First-principles data

Within PBEsol, tetragonal Al2 As3 In2 Sb1 (space group P$\bar{4}$m2, no. 115) (remark: doubtful: the gap is so narrow that the bands may be inverted) is found to have a mean electron mass of 0.03 m_e.
orthorhombic Ga1 In3 Sb4 (space group Amm2, no. 38) was studied in PET-MAD-S 1.6+D3(BJ) (machine-learned potential), where its bulk modulus equals 45 GPa.
tetragonal Hg1 Na2 Te2 (space group I4/mmm, no. 139) was studied in N12, where its lowest optical phonon at the zone centre (negative if imaginary) equals -31.59 cm⁻¹.
Within PBEsol, hexagonal Ge1 Ir1 La1 (space group P6$_{3}$/mmc, no. 194) is found to have a volume of 21.7 Å³/atom.
Within PBEsol, monoclinic Br2 Rb1 (space group C2/m, no. 12) is found to have a volume of 39.7 Å³/atom.
rhombohedral Nb1 Se6 Ti2 (space group R$\bar{3}$, no. 148) was studied in HSE06+D3(BJ), where its energy of formation equals -1.15 eV/atom.
Within PBEsol, BaCO3 (space group R3m) (+1% biaxial strain in the (0001) plane, other dimensions held) is found to have an energy relative to the unstrained cell of 1.237 meV/atom and a mean in-plane stress, positive in tension of 1.556 GPa.
hexagonal In1 La1 S2 (space group P6$_{3}$/mmc, no. 194) was studied in LC-ωPBE, where its calculated smallest direct gap equals 6.848 eV.
Within MS2, hexagonal As1 Ca1 Ir1 (space group P$\bar{6}$m2, no. 187) is found to have a density of states within about 0.2 eV of the Fermi level of 0.609 states/eV per atom and a mean Fermi velocity of 5.349 10⁵ m/s.
Within PBEsol, monoclinic O5 Sc2 Sr2 (space group C2/m, no. 12) (external pressure of 2.5 GPa) is found to have a volume of 13.5 Å³/atom.
Within HSE06, tetragonal Al2 Au1 Cu1 Te4 (space group I$\bar{4}$2m, no. 121) is found to have an energy of formation of -0.44 eV/atom.
Pt3Cd (space group P4/mmm) (on the lattice of Pt3Au) was studied in PBEsol, where its density of states within about 0.2 eV of the Fermi level equals 1.106 states/eV per atom, its mean Fermi velocity equals 3.550 10⁵ m/s, its Drude plasma energy (mean over directions) equals 6.223 eV, its Drude plasma energy (in the basal plane) equals 7.034 eV, its Drude plasma energy (along c) equals 4.151 eV and its resistivity times mean free path, ρλ (mean over directions) equals 7.263 10⁻¹⁶ Ω m².
Within HSE06+BSE, tetragonal Ge2 O8 Sc1 Ta1 (space group I$\bar{4}$m2, no. 119) is found to have a binding energy of the lowest direct exciton of 0.710 eV, an energy of the lowest bright exciton of 5.105 eV and a refractive index at 589 nm with excitons of 2.181.
Within HSE06, alpha-Al$_{4}$SiC$_{4}$ (+2% axial strain in the [1$\bar{1}$00] direction) (remark: without LO-TO splitting) is found to have a top optical phonon of 930 cm-1.
monoclinic Ba2 La1 Nb1 O6 (space group C2/m, no. 12) (+2% axial strain in the [100] direction) was studied in AM05, where its calculated smallest direct gap equals 3.139 eV.
Within r2SCAN+D3(BJ), rhombohedral Bi2 Se6 Sr3 (space group R$\bar{3}$m, no. 166) (-1.5% axial strain in the [1$\bar{1}$00] direction) (remark: without LO-TO splitting) is found to have a top optical phonon of 206 cm-1.
Ti6O (space group P-31m) (+2% uniaxial strain along [11-20]) was studied in CHGNet 0.3.0 (machine-learned potential), where its energy relative to the unstrained cell equals 0.659 meV/atom and its uniaxial stress, positive in tension equals 0.638 GPa.
Within r²SCAN, orthorhombic Ir1 Mo4 Pt3 (space group Cmm2, no. 35) is found to have a phonon-limited resistivity at 300 K of 15.1 μΩ cm.
Ag2Zn2In2TeSe5 (space group P1) was studied in HISS+SOC, where its volume equals 27.0 Å³/atom.
trigonal As2 La1 Pd2 Sr1 (space group P$\bar{3}$m1, no. 164) was studied in PET-OMat-S (machine-learned potential) (remark: without LO-TO splitting), where its top optical phonon equals 201 cm-1.
In2AlP2As (space group P3m1) (+0.5% biaxial strain in the (0001) plane) was studied in r²SCAN, where its strain normal to the (0001) plane equals -0.268 %.
When MgSe (Fm-3m) is measured, the density is 4.21 g/cm³ (rock salt) and a = 5.46 Å (rock salt, 300 K, X-ray diffraction). rock salt MgSe (space group Fm$\bar{3}$m, no. 225) was studied in r²SCAN, where its density equals 4.206 g/cm³, its mean distance to the nearest neighbour equals 2.732 Å, its lattice constant a equals 5.464 Å and its shortest distance from Mg to another atom equals 2.732 Å.
hexagonal Cs2 Na1 P1 (space group P6$_{3}$/mmc, no. 194) was studied in AM05, where its volume equals 40.1 Å³/atom.
Within PBEsol, tetragonal Ag1 Ga1 S4 Zn2 (space group I$\bar{4}$2m, no. 121) is found to have a lowest optical phonon at the zone centre (negative if imaginary) of 56.80 cm⁻¹, a mean electronic relative permittivity of 6.736, a mean lattice thermal conductivity at 300 K of 5.983 W/(m K), a lattice thermal conductivity across the c axis at 300 K of 6.163 W/(m K), a lattice thermal conductivity along the c axis at 300 K of 5.622 W/(m K) and a mean lattice thermal conductivity at 300 K with a single isotope of each element of 6.074 W/(m K).